With HSE06, we obtain for a zinc vacancy in ZnS (zinc sulfide) in No. 156 (site 1b at 1/3 2/3 0.13) an ε(−/2+) − Ev of 0.55 eV, an Ec − ε(−/2+) of 2.83 eV, an ε(2−/−) − Ev of 1.06 eV and an Ec − ε(2−/−) of 2.32 eV.
With r2SCAN+rVV10 with HSE06 band edges, we obtain for a chlorine dopant on a selenium site in BiSe₂ (bismuth selenide) in No. 12 (site 4i at 0.35 0 0.39) an ε(0/+) − Ev of 1.03 eV and an Ec − ε(0/+) of 0.00 eV.